Crystal	Symmetry	Case	Functional	Remark	Result	measured
ordered ZnS0.5Se0.5	P3m1	+2% uniaxial strain parallel to [11-20]	Stillinger-Weber (force field)	-	lowest optical phonon at the zone centre (negative if imaginary) 97.17 cm⁻¹	-
ordered Sn0.5Ge0.5O	P4/nmm	under biaxial strain of +3% in the (001) plane	r²SCAN+rVV10	-	lowest optical phonon at the zone centre (negative if imaginary) -128.9 cm⁻¹	-
TlSe-type thallium indium disulfide	-	-	DFT (LDA)	-	lowest optical phonon at the zone centre (negative if imaginary) 21.58 cm⁻¹	-
zinc metastannate	Cm	-	rigid-ion Morse (force field)	-	lowest optical phonon at the zone centre (negative if imaginary) -52.18 cm⁻¹	-
Na2ZrWCl6	P-3m1	-	MACE-MPA-0 (machine-learned potential)	doubtful: it relaxed to a cell whose proportions differ from the given one's by over 8%	lowest optical phonon at the zone centre (negative if imaginary) -64.37 cm⁻¹	-
wurtzite GaN	P63mc	+3% biaxial strain in the (0001) plane	DFT-PBEsol	-	lowest optical phonon at the zone centre (negative if imaginary) 139.6 cm⁻¹; mean electronic relative permittivity 6.136; long-wavelength refractive index (mean over directions) 2.477	unstrained GaN (hexagonal, P63mc): electronic permittivity = 5.35 (298 K); unstrained GaN (wurtzite, P63mc): refractive index = 2.5
lithium scandate	P3m1	constrained to the LiAlO2 lattice	DFT-PBE	-	lowest optical phonon at the zone centre (negative if imaginary) 16.81 cm⁻¹; mean electronic relative permittivity 3.819; long-wavelength refractive index (mean over directions) 1.954; birefringence (extraordinary less ordinary index) -0.003	-
Al4TeSeS2	Pm	-	DFT (LDA)	-	lowest optical phonon at the zone centre (negative if imaginary) 55.02 cm⁻¹	-